First-principles data

| Formula | Space group | Case | Functional | Remark | Result |
|---|---|---|---|---|---|
| B2 AlTi | - | - | AM05 | doubtful: the cell is unstable against strain in DFT | elastic constant C<sub>11</sub> 89.17 GPa; elastic constant C<sub>12</sub> 134.7 GPa; elastic constant C<sub>44</sub> 79.10 GPa |
| TaFe3 | Pm-3m | - | r2SCAN meta-GGA | doubtful | elastic constant C<sub>11</sub> 19.15 GPa; elastic constant C<sub>12</sub> 310.5 GPa; elastic constant C<sub>44</sub> -150.4 GPa |
| Nb<sub>6</sub>Ta | I4/mmm | - | MACE-MPA-0 (machine-learned potential) | - | elastic constant C<sub>11</sub> 232.4 GPa; elastic constant C<sub>12</sub> 128.1 GPa; elastic constant C<sub>13</sub> 128.4 GPa; elastic constant C<sub>33</sub> 235.9 GPa; elastic constant C<sub>44</sub> -11.25 GPa |
| CoCuPd<sub>4</sub>W<sub>2</sub> | P4/mmm | - | EAM (force field) | - | elastic constant C<sub>11</sub> 171.0 GPa; elastic constant C<sub>12</sub> 206.2 GPa; elastic constant C<sub>13</sub> 177.3 GPa; elastic constant C<sub>33</sub> 259.3 GPa; elastic constant C<sub>44</sub> 71.09 GPa |
| HfTa2Zn3 | P4/mmm | - | PET-OMat-S (machine-learned potential) | doubtful: the cell is unstable against strain in DFT | elastic constant C<sub>11</sub> 90.05 GPa; elastic constant C<sub>12</sub> 201.5 GPa; elastic constant C<sub>13</sub> 120.4 GPa; elastic constant C<sub>33</sub> 188.5 GPa; elastic constant C<sub>44</sub> 63.86 GPa |
| CoInMgZr | F-43m | with the lattice vectors of MgZrIrIn | optB86b-vdW | doubtful | elastic constant C<sub>11</sub> 113.0 GPa; elastic constant C<sub>12</sub> 71.22 GPa; maximum spin magnetic moment on a single atom 0.000 Bohr magnetons |
| Ca2TeSe2 | I4/mmm | - | MACE-MPA-0 (machine-learned potential) | - | elastic constant C<sub>11</sub> 90.76 GPa; elastic constant C<sub>12</sub> 25.08 GPa; elastic constant C<sub>13</sub> 9.85 GPa; elastic constant C<sub>33</sub> 75.96 GPa; elastic constant C<sub>44</sub> -37.86 GPa |
| Cl<sub>3</sub>K | R-3m | - | vdW-DF-cx | - | elastic constant C<sub>11</sub> 10.02 GPa; elastic constant C<sub>12</sub> 11.34 GPa; elastic constant C<sub>13</sub> 12.11 GPa; elastic constant C<sub>33</sub> 24.18 GPa; elastic constant C<sub>44</sub> -1.54 GPa |
| V3Zn | Pm-3m | - | PET-OMat-S (machine-learned potential) | - | elastic constant C<sub>11</sub> 141.5 GPa; elastic constant C<sub>12</sub> 163.3 GPa; elastic constant C<sub>44</sub> 75.18 GPa |
| Ga<sub>5</sub>NiTaTi | P4/mmm | with the lattice vectors of TiTaNiAl<sub>5</sub> | SevenNet-0 (machine-learned potential) | - | elastic constant C<sub>11</sub> 147.5 GPa; elastic constant C<sub>12</sub> 163.5 GPa; elastic constant C<sub>13</sub> 99.76 GPa; elastic constant C<sub>33</sub> 172.7 GPa; elastic constant C<sub>44</sub> 0.77 GPa |
| RbNaRhF6 | P312 | - | HSE06 hybrid DFT | - | elastic constant C<sub>11</sub> -100.3 GPa; elastic constant C<sub>12</sub> 158.0 GPa; elastic constant C<sub>13</sub> 14.85 GPa; elastic constant C<sub>33</sub> 27.72 GPa; elastic constant C<sub>44</sub> 12.35 GPa; maximum spin magnetic moment on a single atom 0.696 Bohr magnetons |
| Cd<sub>2</sub>MgS<sub>5</sub>Sn<sub>2</sub> | R-3m | with the lattice vectors of MgCd<sub>2</sub>Sn<sub>2</sub>Se<sub>5</sub> | r2SCAN meta-GGA | - | elastic constant C<sub>11</sub> 69.17 GPa; elastic constant C<sub>12</sub> 30.51 GPa; elastic constant C<sub>13</sub> 21.45 GPa; elastic constant C<sub>33</sub> 80.92 GPa; elastic constant C<sub>44</sub> -0.11 GPa |
| ClCsF<sub>2</sub> | R-3m | - | GGA-PBEsol | - | elastic constant C<sub>11</sub> 20.68 GPa; elastic constant C<sub>12</sub> 13.20 GPa; elastic constant C<sub>13</sub> 10.49 GPa; elastic constant C<sub>33</sub> 12.52 GPa; elastic constant C<sub>44</sub> -1.40 GPa |
| AlCo<sub>3</sub>MoTa<sub>3</sub> | P-6m2 | - | PET-OMat-S (machine-learned potential) | - | elastic constant C<sub>11</sub> 161.5 GPa; elastic constant C<sub>12</sub> 220.0 GPa; elastic constant C<sub>13</sub> 151.7 GPa; elastic constant C<sub>33</sub> 280.1 GPa; elastic constant C<sub>44</sub> 8.67 GPa |
| CaSeTeZn | R3m | - | GGA-PBEsol | doubtful: the cell is unstable against strain in DFT | elastic constant C<sub>11</sub> 47.15 GPa; elastic constant C<sub>12</sub> 26.54 GPa; elastic constant C<sub>13</sub> 26.12 GPa; elastic constant C<sub>33</sub> 90.68 GPa; elastic constant C<sub>44</sub> -10.91 GPa |
| AgLaN | P4/nmm | - | MACE-MPA-0 (machine-learned potential) | doubtful: it relaxed to a cell whose proportions differ from the given one's by over 8% | elastic constant C<sub>11</sub> 42.03 GPa; elastic constant C<sub>12</sub> 45.94 GPa; elastic constant C<sub>13</sub> 9.68 GPa; elastic constant C<sub>33</sub> 41.32 GPa; elastic constant C<sub>44</sub> -1.73 GPa |
| HfW2Se8 | P-3m1 | - | PET-OMAD-S+D3(BJ) (machine-learned potential) | doubtful: the cell is unstable against strain in DFT | elastic constant C<sub>11</sub> 56.56 GPa; elastic constant C<sub>12</sub> 69.20 GPa; elastic constant C<sub>13</sub> 22.69 GPa; elastic constant C<sub>33</sub> 30.64 GPa; elastic constant C<sub>44</sub> 11.71 GPa |
| TiIr3Ga2 | P4/mmm | at 5 GPa | GGA-PBEsol | doubtful | elastic constant C<sub>11</sub> 444.2 GPa; elastic constant C<sub>12</sub> 152.6 GPa |
| InN | P-6m2 | - | DFT-LDA | doubtful: the cell is unstable against strain in DFT | elastic constant C<sub>11</sub> 291.5 GPa; elastic constant C<sub>12</sub> 110.1 GPa; elastic constant C<sub>13</sub> 47.75 GPa; elastic constant C<sub>33</sub> 504.3 GPa; elastic constant C<sub>44</sub> -33.94 GPa |
| Rb<sub>3</sub>SeTaTe<sub>3</sub> | R3m | with the lattice vectors of K<sub>3</sub>TaSeTe<sub>3</sub> | GGA-PBEsol | - | elastic constant C<sub>11</sub> 25.77 GPa; elastic constant C<sub>12</sub> 18.41 GPa; elastic constant C<sub>13</sub> 15.08 GPa; elastic constant C<sub>33</sub> 39.24 GPa; elastic constant C<sub>44</sub> 7.01 GPa |
| Ba2NiAs2 | I4/mmm | - | PET-OMat-S (machine-learned potential) | - | elastic constant C<sub>11</sub> 54.44 GPa; elastic constant C<sub>12</sub> 30.66 GPa; elastic constant C<sub>13</sub> 2.31 GPa; elastic constant C<sub>33</sub> 67.39 GPa; elastic constant C<sub>44</sub> -6.02 GPa |
| C<sub>6</sub>Cs<sub>2</sub>LiN<sub>6</sub>Os | Fm-3m | - | MACE-MPA-0 (machine-learned potential) | - | elastic constant C<sub>11</sub> 69.98 GPa; elastic constant C<sub>12</sub> 29.68 GPa; elastic constant C<sub>44</sub> -1.24 GPa |
| Cd6Rh2Pt | P-3m1 | - | SevenNet-0 (machine-learned potential) | - | elastic constant C<sub>11</sub> 131.9 GPa; elastic constant C<sub>12</sub> 91.59 GPa; elastic constant C<sub>13</sub> 69.69 GPa; elastic constant C<sub>33</sub> 142.6 GPa; elastic constant C<sub>44</sub> 13.49 GPa |
| VSn | P213 | - | PET-OMat-S (machine-learned potential) | - | elastic constant C<sub>11</sub> 162.5 GPa; elastic constant C<sub>12</sub> 67.60 GPa; elastic constant C<sub>44</sub> -0.75 GPa |